{"formula": "Ag2In3K", "sg": "P6/mmm", "xc": "r²SCAN", "shear modulus μ [GPa]": 22, "Young's modulus (Y) [GPa]": 56}
{"formula": "Al2O11Te4", "sg": "P1", "xc": "r2SCAN+D4", "shear modulus μ [GPa]": 14, "Young's modulus (Y) [GPa]": 35}
{"formula": "Hf4MgO32Sr23", "sg": "Cmmm", "xc": "r²SCAN", "shear modulus μ [GPa]": 58, "Young's modulus (Y) [GPa]": 144}
{"formula": "Y4MgS2", "sg": "Cmcm", "xc": "r²SCAN", "shear modulus μ [GPa]": 35, "Young's modulus (Y) [GPa]": 88}
{"formula": "Ti16Sn3RuO40", "sg": "P1", "xc": "r²SCAN", "shear modulus μ [GPa]": 102, "Young's modulus (Y) [GPa]": 262}
{"formula": "TaV3C", "sg": "Pnma", "xc": "r²SCAN", "shear modulus μ [GPa]": 137, "Young's modulus (Y) [GPa]": 346}
{"formula": "Ba3Sc2WO9", "sg": "P-3m1", "xc": "r²SCAN", "shear modulus μ [GPa]": 90, "Young's modulus (Y) [GPa]": 223}
{"formula": "Cs2Pb2Se3", "sg": "C2/c", "xc": "r2SCAN+rVV10", "shear modulus μ [GPa]": 7, "Young's modulus (Y) [GPa]": 18}
{"formula": "brannerite-type O6V2Zn", "xc": "r2SCAN+U", "shear modulus μ [GPa]": 38, "Young's modulus (Y) [GPa]": 95}
{"formula": "Au2InMg7", "sg": "C2/m", "xc": "r²SCAN", "shear modulus μ [GPa]": 23, "Young's modulus (Y) [GPa]": 61}
{"formula": "zircon-type HoO4V", "xc": "r²SCAN", "shear modulus μ [GPa]": 56, "Young's modulus (Y) [GPa]": 149}
{"formula": "GeS2", "sg": "P21/c", "measured": "GeS2 (amorphous): shear modulus = 6.06 GPa (glass, listed for glass transition range), Young's modulus = 20 GPa", "xc": "r2SCAN+rVV10", "shear modulus μ [GPa]": 9, "Young's modulus (Y) [GPa]": 23}